First-principles data

P4PdSi3 (I-42m, no. 121)
functional: DFT-r2SCAN
bulk modulus: 110 GPa

KYbSiS4 (P21)
functional: DFT-r2SCAN
bulk modulus: 27 GPa